Calculated properties

| crystal | space group | system | functional | remark | result |
|---|---|---|---|---|---|
| La2Co2Br | P-6m2 | - | DFT (r2SCAN) | the magnetic order is undecided | net magnetic moment μ 0.5 Bohr magnetons per atom |
| SnV₃O₈ | P1 | - | Boltzmann equation in the hybrid HSE06 | - | off-diagonal share of the phonon thermal conductivity at 300 K calculated with HSE06 4.08 %; mode-averaged phonon linewidth normalized by frequency at 300 K with the HSE06 hybrid functional 1.4 % |
| NbNi₂B₂ | I4/mmm | - | DFT (r2SCAN) | - | modulus of elasticity in shear 177 GPa; Young's modulus (Y) 440 GPa |
| Bi₂TeS₂ | R3m | gap: HSE06, wavelength: 589, thickness: 500 | r²SCAN with spin-orbit coupling, by independent particles and with the shift to HSE06's gap | - | polarization-dependent absorption edge shift including spin-orbit effects 0.31 eV; optical absorption coefficient at 589 nm including spin-orbit coupling 45.32 per μm; solar cell efficiency limit η_max at 500 nm absorber thickness including spin-orbit interaction 9.9 %; ε∞ (IPA+SOC) 20.89 |